{"compound": "WMoSe4", "space_group": "P-6m2", "system": "Fe substituting for Mo, 1 in 4", "method": "PBE+D3(BJ)", "lattice constant a [Å]": 3.280, "lattice constant c [Å]": 12.70, "mean distance from the doped site to its 6 nearest neighbours [Å]": 2.457, "change in volume per atom [%]": -0.243}
{"compound": "Hf2Nb2Mo2C5", "space_group": "Cm", "system": "W-for-Mo substitution (W_{Mo}) (site 2 of 2), 25% W", "method": "PBEsol", "lattice constant a [Å]": 5.504, "lattice constant b [Å]": 9.319, "lattice constant c [Å]": 5.497, "mean distance from the doped site to its 5 nearest neighbours [Å]": 2.161, "change in volume per atom [%]": -0.086}
{"compound": "NaLaS2", "space_group": "I41/amd", "method": "PBEsol", "lattice constant a [Å]": 5.731, "lattice constant c [Å]": 12.06, "density [g/cm³]": 3.789, "mean distance to the nearest neighbour [Å]": 2.854, "shortest distance between two atoms [Å]": 2.849}
{"compound": "ordered Na0.5Li0.5TaO3", "space_group": "R3", "system": "Ti-for-Ta substitution (Ti_{Ta}) (site 2 of 2), 1 in 8", "method": "PBEsol", "lattice constant a [Å]": 5.332, "lattice constant c [Å]": 13.72, "mean distance from the doped site to its 6 nearest neighbours [Å]": 1.963, "change in volume per atom [%]": -0.500}